Y4N3F3 (space group C2) by DFT (PBEsol) -> hole eff. mass (directional harmonic avg.) 2.314 m₀
Na3VAs2Cl2 (space group Fmm2), at 1 GPa by vdW-DF-cx -> hole eff. mass (directional harmonic avg.) 0.402 m₀
SbF3 (space group Fm-3m, cubic) by DFT (PBEsol) (remark: doubtful) -> hole eff. mass (directional harmonic avg.) 0.761 m₀
GaScBN3 (space group P3m1), on the lattice of GaAlBN3 by DFT (PBE) -> hole eff. mass (directional harmonic avg.) 0.828 m₀
ordered Ga0.5Al0.5P0.75As0.25 (space group Cm, monoclinic) by DFT (PBE) -> hole eff. mass (directional harmonic avg.) 0.293 m₀
ordered Hg0.5Cd0.5CO3 (space group R-3, rhombohedral) by revPBE -> hole eff. mass (directional harmonic avg.) 1.786 m₀
8H-ZnS, -0.8% biaxial strain in the (0001) plane by DFT (PBE) -> hole eff. mass (directional harmonic avg.) 0.420 m₀, strain energy 1.448 meV per atom, average in-plane stress (tensile positive) -1.231 GPa; vs expt.: unstrained ZnS (phase not stated): hole mass = 0.58 m_e (300 K, zincblende and wurtzite not distinguished)
SrSc2HfO6 (strontium scandium hafnium oxide) (space group Imm2, orthorhombic), +1.5% biaxial strain in the (001) plane by r2SCAN+rVV10 -> hole eff. mass (directional harmonic avg.) 1.318 m₀, strain energy 4.035 meV per atom, average in-plane stress (tensile positive) 3.346 GPa
ordered PbZr0.5Ti0.5O3 (space group Amm2, orthorhombic), +2% uniaxial strain along [010], other dimensions held by DFT (LDA) (remark: doubtful) -> hole eff. mass (directional harmonic avg.) 0.606 m₀
NaBiS2 (sodium bismuth sulfide) (space group R-3m, rhombohedral), -0.8% biaxial strain in the (0001) plane by DFT (LDA) (remark: doubtful) -> hole eff. mass (directional harmonic avg.) 1.175 m₀
Ga6AlSb7 (gallium aluminum antimonide) (space group Imm2, orthorhombic) by DFT (r2SCAN) -> hole eff. mass (directional harmonic avg.) 0.078 m₀
WMoSSe3 (space group P3m1), +3% shear strain between [1-100] and [11-20] by GFN1-xTB (tight binding) -> hole eff. mass (directional harmonic avg.) 0.686 m₀, strain energy 3.459 meV per atom, shearing stress (τ) 1.970 GPa
PbTiO3 (lead titanium oxide) (space group Pm-3m, cubic), on the lattice of PbSnO3 by DFT (r2SCAN) (remark: doubtful) -> hole eff. mass (directional harmonic avg.) 0.519 m₀
ordered GeTe0.5Se0.5 (space group Pmc21, orthorhombic) by rVV10 -> hole eff. mass (directional harmonic avg.) 0.504 m₀, G_VRH 10.47 GPa, E_VRH 27.53 GPa, Voigt-Reuss-Hill Poisson ratio ν_VRH 0.315
InGa3Al2As6 (indium gallium aluminum arsenide) (space group Cm, monoclinic) by WC -> hole eff. mass (directional harmonic avg.) 0.123 m₀
Li4SrSe2I2 (space group P4/mmm, tetragonal) by DFT (PBEsol) -> hole eff. mass (directional harmonic avg.) 0.658 m₀, G_VRH 10.72 GPa, E_VRH 28.04 GPa, elastic stiffness coefficient c11 43.22 GPa, elastic stiffness coefficient c12 19.97 GPa